Calculated properties

r2SCAN+rVV10 run on yttrium-doped wurtzite ZnO (8.33% of the cation sites) with 4.17% compensating cation vacancies, stress-free, single Zn42Y4O48 special quasirandom structure, collective polarization reversal through the hexagonal-BN-like intermediate finished: P_s along c (ΔP/2) = 85.9 μC cm⁻², average anion displacement during polarization switching, measured against the cations = 1.272 Å, effective charge of an anion over its travel = -2.00 e
LDA run on wurtzite Al0.75Sc0.25N with O on 6.25% of the anion sites and compensating vacancies on 2.08% of the cation sites, (0001) film at +1% biaxial strain, one quasi-random Al35Sc12N45O3 cell, uniform polarization reversal through the layered hexagonal structure finished: P_s along c (ΔP/2) = 106.2 μC cm⁻²
r2SCAN run on Mg-doped wurtzite BeO with Mg on 16.7% of cation sites, stress-free, single Be40Mg8O48 special quasirandom structure, collective polarization reversal through the hexagonal-BN-like intermediate finished: P_s along c (ΔP/2) = 111.2 μC cm⁻²